Simulation summary

At the LDA on r2SCAN+rVV10 geometries level, a slab model of the orthorhombic Pca21 Hf0.5Zr0.5O2 (010) surface (free-standing, 6 cation layers) (P ∥ c, alt. Hf/Zr planes, O swapped for 2 Cl on both sides, 1× per side per 27 Å²) (remark: not checked against measurements) shows a specific surface energy (mean of both faces, relative to the crystal and free HCl and H2O at 0 K) of 0.95 J m⁻², an E_form referenced to monoclinic P21/c bulk and free molecular HCl and H2O at 0 K of 306.9 meV per cation, a polymorph energy of the bulk from which the slab was cut, measured from the monoclinic (P21/c) bulk of 43.3 meV per cation, a surface reaction energy for HCl on the bare film, per O swapped for 2 Cl with H2O eliminated (negative if downhill) of -1.775 eV and an absolute vacuum-level difference between the two surfaces of 0.00 eV.

At the HSE06 on r2SCAN+rVV10 geometries level, an unsupported (110) nanosheet comprising 6 cationic layers of t-ZrO2 (P42/nmc) (O exchanged for NH on both surfaces at 2 per 26 Å² each, indexed to lattice parameters 3.6, 3.6 and 5.2 Å) (remark: not checked against measurements; it may have no barrier to the lower form; only metastable) shows a specific surface energy (mean of both faces, relative to the crystal and free NH3 and H2O at 0 K) of 2.79 J m⁻², an E_form referenced to monoclinic P21/c bulk and free molecular NH3 and H2O at 0 K of 862.6 meV per cation and an energy per O-to-NH exchange on the clean film by reaction with NH3 and loss of H2O (products minus reactants) of 0.829 eV.

At the one-shot HSE06 on r2SCAN+rVV10 orbitals and geometries level, a free-standing (111) slab of nonpolar orthorhombic (Pbcn) HfO2 with 5 cation layers (reference cell for hkl: 4.9 × 5.7 × 5.2 Å, adsorbate loading per face: 4 H2O per 48 Å²) (remark: the same calculation in r2SCAN+rVV10 missed its lab check) shows a specific surface energy (mean of both faces, relative to the crystal and free H2O at 0 K) of -0.24 J m⁻² and an energy of adsorption on the initially bare film, per H2O (negative when energetically favoured) of -1.196 eV.